Within PBEsol on HSE06+D3(BJ) geometries, the model's 32 Se atoms bonded to three W in the monolayer WSe2 in a stack of h-BN on monolayer WSe2 (remark: atoms' shifts narrowly missed their lab check; one small model of the interface) is found to have a mean initial-state Se 3d binding-energy shift (relative to the mean line inside the monolayer WSe2) of 0.00 eV, a lowest initial-state Se 3d binding-energy shift (relative to the mean line inside the monolayer WSe2) of 0.00 eV and a highest initial-state Se 3d binding-energy shift (relative to the mean line inside the monolayer WSe2) of 0.01 eV.